First-principles data

tetragonal InGaP2(112) [zincblende (110)]/tetragonal ZnSnP2(110) interface, lattice match 3 by r2SCAN+rVV10 (remark: not checked against measurements) => valence offset (film less substrate) -0.05 eV, conduction offset (film less substrate) 0.04 eV
Ga segregated on the Si site at the C49-TiSi2(021)/Si(110) contact interface, 1.19×10¹⁴ per cm² by HSE (remark: the contact is strongly strained; the reference site may not be converged; an idealized interface; the same calculation in r2SCAN failed its lab check) => segregation energy (from the interior of Si) -1.21 eV, segregation energy (from the interior of C49-TiSi2) -0.28 eV, partition energy (inside C49-TiSi2 less inside Si) -0.92 eV